Computed values

1T-platinum(IV) sulfide by HSE06 with spin–orbit coupling → undoped electrical conductivity over relaxation time along the a axis at 600 K 5.5e-05 ×10¹⁸ per Ω m s, undoped electrical conductivity over relaxation time along the a axis at 900 K 0.0077 ×10¹⁸ per Ω m s, intrinsic c-axis conductivity normalised by the relaxation time τ at 600 K 6.1e-05 ×10¹⁸ per Ω m s, intrinsic c-axis conductivity normalised by the relaxation time τ at 900 K 0.0079 ×10¹⁸ per Ω m s